{"compound": "reaction ScCp2Cl* + H* → ScCpCl* + CpH* on Sc/Si-terminated ScSi(010) (axes c < a < b)", "method": "rev-vdW-DF2", "remark": "the saddle is only one stage's, and another may be higher; DFT didn't follow the whole path", "Sc-C bond length in the transition state (breaking bond) [angstrom]": 2.48, "C-H bond length in the transition state (forming bond) [angstrom]": 1.44, "magnitude of the TS imaginary frequency with the slab atoms held fixed [cm^-1]": 815, "q_ads(TS), net Bader charge [e]": -1.13, "ZPE difference between transition state and initial state [eV]": -0.04}
{"compound": "reaction ScCp2Cl* → ScCpCl* + (Cp)* on Al/Sc-terminated Al3Sc(111)", "method": "rev-vdW-DF2", "remark": "DFT didn't follow the whole path", "Sc-C bond length in the transition state (breaking bond) [angstrom]": 2.44, "magnitude of the TS imaginary frequency with the slab atoms held fixed [cm^-1]": 76, "q_ads(TS), net Bader charge [e]": -0.34, "ZPE difference between transition state and initial state [eV]": -0.05}